Calculated properties

Calculations on β-GaS (space group P63/mmc) (+3% biaxial strain in the (0001) plane) with PBE+D3 yield a lowest optical phonon at the zone centre (negative if imaginary) of 23.04 cm⁻¹.
Calculations on SnCdSSe (space group P-6m2) (at 4 GPa) with rev-vdW-DF2 yield a lattice constant a of 3.860 Å, a lattice constant c of 14.96 Å, a density of 5.889 g/cm³, a mean distance to the nearest neighbour of 2.616 Å and a mean distance from the Cd site to its 3 nearest neighbours of 2.569 Å.
Calculations on NaSbF$_{6}$ (space group Fm$\bar{3}$m, cubic) with PBEsol yield a mean electronic relative permittivity of 1.759, a long-wavelength refractive index (mean over directions) of 1.326, a birefringence (extraordinary less ordinary index) of 0.000 and a lowest optical phonon at the zone centre (negative if imaginary) of -26.15 cm⁻¹.
With RPBE, we obtain for PbSi2 (space group Cm) a density of states within about 0.4 eV of the Fermi level of 0.228 states/eV per atom.
With vdW-DF, we obtain for TiNbRu$_{4}$Al$_{2}$ (space group P4/mmm, tetragonal) (+1% biaxial strain in the (001) plane) a density of states within about 0.2 eV of the Fermi level of 0.664 states/eV per atom, an energy relative to the unstrained cell of 3.438 meV/atom and a mean in-plane stress, positive in tension of 3.457 GPa.
With rev-vdW-DF2, we obtain for W$_{3}$N$_{8}$ (space group Cmmm, orthorhombic) (+0.5% biaxial strain in the (100) plane) a density of states within about 0.4 eV of the Fermi level of 0.751 states/eV per atom.
With vdW-DF-cx, we obtain for Zn2NBr (space group P3m1) (remark: doubtful: the gap is so narrow that the bands may be inverted) a hole mass (harmonic mean over directions) of 0.136 m_e.
With MACE-MPA-0 (machine-learned potential), we obtain for ZrTi$_{3}$NbN$_{5}$ (space group I4mm, tetragonal) a volume of 10.5 Å³ per atom.
Calculations on CuCoS$_{2}$ (space group R$\bar{3}$m, rhombohedral) with MACE-MPA-0 (machine-learned potential) yield an elastic constant C44 of 22.50 GPa, a highest zone-centre vibration of the computed cell of 379.0 cm⁻¹, a Poisson's ratio (Hill average) of 0.316, a longitudinal speed of sound in a polycrystal of 5.110 km/s, a transverse speed of sound in a polycrystal of 2.652 km/s and an elastic Debye temperature of 350.6 K.
With optB88-vdW, we obtain for HfNb$_{2}$N$_{3}$ (space group P$\bar{3}$m1, trigonal) an energy of formation of -1.54 eV per atom.
Calculations on NaGe5 (space group P-421m) (-1% uniaxial strain along [110]) with r2SCAN yield a density of states within about 0.4 eV of the Fermi level of 0.177 states/eV per atom and a uniaxial stress, positive in tension of -1.425 GPa.
With r2SCAN, we obtain for LaZnSbO (space group P4/nmm) an energy of formation of -1.94 eV per atom.